Crystal; Case; Theory; Work function [eV]
In; (001) film, about 13 Å thick; GGA-PBEsol; 3.70
TiTaC; (11-20) film, about 9 Å thick, with Nb for the outermost Ta; GGA-PBEsol; 3.34